DFT results

Within rVV10, intermetallic HfFeNi4 (space group R3m) (remark: doubtful: it includes the strain energy of another functional's geometry) is found to have a heat of formation of -0.3 eV/atom.

Within GGA-PBEsol, Ni4Cu4Zn (space group I4/mmm) is found to have a heat of formation of 0.0 eV/atom.

Within revTPSS, ordered CsPbI1.5Br1.5 (space group Pmc2_1) (remark: doubtful: it includes the strain energy of another functional's geometry) is found to have a heat of formation of -1.3 eV/atom.

intermetallic MoRh2Co (space group I4/mmm) was studied in GGA-PBEsol, where its heat of formation equals -0.1 eV/atom.